DFT results

DFT (r2SCAN) predicts that La at the Σ7 (321)[-111] STGB of bcc Mo (solute swapped for a Mo atom 3.6 Å from the plane of the boundary, one per 0.93 nm² of boundary area) (remark: this method missed its lab check) has a segregation energy relative to a substitutional site in bulk Mo (negative = favorable segregation) of -0.78 eV.